Calculated properties

(110) ScHfIr<sub>2</sub> surface (P4/mmm), 8.8 Å thick layer | HISS (remark: doubtful) | density of states within about 0.2 eV of the Fermi level: 0.491 states/eV per atom
Zr3Ga7 (C2/m) | WC | density of states within about 0.2 eV of the Fermi level: 0.376 states/eV per atom
(10-10) Nb<sub>2</sub>Co<sub>3</sub>Ge surface (P6<sub>3</sub>/mmc), 8.4 Å thick layer | DFT (PBEsol) | density of states within about 0.2 eV of the Fermi level: 1.283 states/eV per atom
(100) YRh<sub>2</sub>B<sub>2</sub>C surface (I4/mmm), 7.5 Å thick layer | rev-vdW-DF2 | density of states within about 0.2 eV of the Fermi level: 0.357 states/eV per atom
(100) MoNiSi surface (Pnma), 6.0 Å thick layer | HSE06 hybrid DFT | density of states within about 0.2 eV of the Fermi level: 0.342 states/eV per atom
Ir3RhAl4 (I4/mmm), (100) surface, 8.4 Å film | r2SCAN+SOC | density of states within about 0.2 eV of the Fermi level: 0.388 states/eV per atom
(110) Sc<sub>4</sub>ZrZn surface (P4/mmm), 9.1 Å thick layer | r2SCAN+D3(BJ)-ATM | density of states within about 0.2 eV of the Fermi level: 1.366 states/eV per atom
BaSr2Pd2 (Cmc21), (100) surface, 6.7 Å film | DFT-LDA | density of states within about 0.2 eV of the Fermi level: 0.553 states/eV per atom